* Rh (Fm-3m), solute W on the (111) surface, unreconstructed, with the B step (close-packed, with a triangular microfacet), on the vicinal (332) surface with terraces 12.3 Å wide, one W per 8.0 Å of step, with W attached to the step as an adatom: PBEsol local magnetic moment on W 0.0 Bohr magnetons